DFT results

InGaZnO4 in the amorphous state, Ga atom (bonded to 3 O and 1 H; to 4 O without the defect; 1.71 Å from the defect) at an O vacancy holding one H (charge -1; as H on metal; the missing O was bonded to 1 Ga and 2 Zn; nearest metals Ga at 1.8 Å, Zn at 2.1 Å, In at 2.5 Å, Zn at 3.0 Å and Zn at 3.4 Å) / HSE06 on r²SCAN geometries (remark: such values missed their lab check; a learned potential made the glass; metals trap two of the electrons, and in HSE06 such forms are almost never as stable as charge +1; includes a lasting rearrangement of the glass) / ⁷¹Ga quadrupolar coupling constant C_Q: -16.0 MHz